DFT results

According to r2SCAN, Ga4Cu6Y (space group P-6m2) has an average Bader volume of Y of 15.9 Å3, an average Bader volume of Cu of 14.0 Å3 and an average Bader volume of Ga of 15.3 Å3. According to r2SCAN+rVV10, NH4ReCl6 (space group C2/c) has an average Bader volume of N of 15.2 Å3, an average Bader volume of H of 2.8 Å3, an average Bader volume of Re of 12.4 Å3 and an average Bader volume of Cl of 27.2 Å3. According to r2SCAN, Ca2GeS4 (space group P2_1) has an average Bader volume of Ca of 13.8 Å3, an average Bader volume of Ge of 12.1 Å3 and an average Bader volume of S of 30.5 Å3. At the r2SCAN+rVV10 level, C13H12O5 (space group P2_1) shows an average Bader volume of C of 9.3 Å3, an average Bader volume of H of 5.8 Å3 and an average Bader volume of O of 15.8 Å3. According to r2SCAN+rVV10, CuCa3 (space group Cmcm) has an average Bader volume of Ca of 22.3 Å3 and an average Bader volume of Cu of 61.9 Å3. According to r2SCAN, Be2KPH2 (space group Cmcm) has an average Bader volume of K of 21.9 Å3, an average Bader volume of Be of 2.1 Å3, an average Bader volume of P of 38.5 Å3 and an average Bader volume of H of 12.7 Å3. According to r2SCAN+rVV10, AlPdBa (space group P4/nmm) has an average Bader volume of Ba of 34.8 Å3, an average Bader volume of Pd of 37.2 Å3 and an average Bader volume of Al of 9.9 Å3. At the r2SCAN level, SnFe2Sc6 (space group Immm) shows an average Bader volume of Sc of 15.2 Å3, an average Bader volume of Fe of 27.8 Å3 and an average Bader volume of Sn of 41.5 Å3.